Simulation summary

formula  case  theory  remark  bond dissociation energy at 0 K [eV]
gas-phase dissociation AlMe3(thf) → AlMe3 + THF  thf: tetrahydrofuran  B2GP-PLYP-D3(BJ)//ωB97X-D3(BJ)  not checked against measurements  0.99
gas-phase dissociation ZrCl4(py) → ZrCl3(py) + Cl  py: pyridine  B2GP-PLYP-D3(BJ)//ωB97X-D3(BJ)  not checked against measurements  4.75
Br atom loss from gaseous CH3Br to form CH3  -  r²SCAN-D4//ωB97X-D3(BJ)  not checked against measurements  2.82
gas-phase dissociation Pt(allyl)2 → Pt(allyl) + allyl  -  PBE0-D3(BJ)//ωB97X-D3(BJ)  not checked against measurements  4.01
gas-phase dissociation SiMe2(NiPr2) → SiMe2 + NiPr2  -  B2GP-PLYP-D3(BJ)//ωB97X-D3(BJ)  not checked against measurements  2.85
H atom loss from gaseous SnH(NH2) to form Sn(NH2)  -  B2GP-PLYP-D3(BJ)//ωB97X-D3(BJ)  not checked against measurements  2.61
gas-phase dissociation CoCp → Co + Cp  -  CCSD(T)//ωB97X-D3(BJ)  not checked against measurements  3.48
Al(OSiH3) → Al + SiH3O (gas phase)  -  PBE0-D3(BJ)//ωB97X-D3(BJ)  not checked against measurements  5.68
F atom loss from gaseous WFCl to form WCl  -  ωB97M-V//ωB97X-D3(BJ)  not checked against measurements; includes a large, rough spin-orbit shift; a ground state's spin is unsure  6.24
removal of GeH3 from gaseous GeH(GeH3) to leave GeH  -  CCSD(T)//ωB97X-D3(BJ)  not checked against measurements  2.33
gas-phase dissociation SnF(dmamp) → Sn(dmamp) + F  dmamp: 1-dimethylamino-2-methyl-2-propoxo  ωB97M-V//ωB97X-D3(BJ)  not checked against measurements  5.53
H atom loss from gaseous SnHF to form SnF  -  B2GP-PLYP-D3(BJ)//ωB97X-D3(BJ)  not checked against measurements  2.46
F atom loss from gaseous RuHF to form RuH  -  CCSD(T)//ωB97X-D3(BJ)  not checked against measurements; a ground state's spin is unsure  4.50
the gas-phase dissociation Ir(allyl) → Ir + allyl  -  r²SCAN-D4//ωB97X-D3(BJ)  not checked against measurements; includes a large, rough spin-orbit shift  3.08
the gas-phase dissociation TiCp(OMe)3 → Ti(OMe)3 + Cp  -  r²SCAN-D4//ωB97X-D3(BJ)  not checked against measurements  3.07
the gas-phase dissociation PCl2(NHtBu) → PCl(NHtBu) + Cl  -  B2GP-PLYP-D3(BJ)//ωB97X-D3(BJ)  not checked against measurements  3.40
the gas-phase dissociation PO2(OH) → PO(OH) + O  -  B2GP-PLYP-D3(BJ)//ωB97X-D3(BJ)  not checked against measurements  4.88
the gas-phase dissociation SnCl2(py) → SnCl2 + pyridine  py: pyridine  B2GP-PLYP-D3(BJ)//ωB97X-D3(BJ)  not checked against measurements  1.07
the gas-phase dissociation ZnMe2 → ZnMe + CH3  -  ωB97M-V//ωB97X-D3(BJ)  not checked against measurements  3.18
removal of CO from gaseous HfF4(CO) to leave HfF4  -  B2GP-PLYP-D3(BJ)//ωB97X-D3(BJ)  not checked against measurements  0.34
the gas-phase dissociation InMe2(nPr) → InMe(nPr) + CH3  -  PBE0-D3(BJ)//ωB97X-D3(BJ)  not checked against measurements  2.59
gas-phase dissociation CH2=CMeCOOMe → CH3OCO + CH3CCH2  parent molecule: methyl methacrylate  PBE0-D3(BJ)//ωB97X-D3(BJ)  not checked against measurements  4.23
F atom loss from gaseous AlF(OH) to form Al(OH)  -  B2GP-PLYP-D3(BJ)//ωB97X-D3(BJ)  not checked against measurements  4.64
gas-phase dissociation SiMe(NC4H8) → Si(NC4H8) + CH3  ligand: pyrrolidino  r²SCAN-D4//ωB97X-D3(BJ)  not checked against measurements  2.84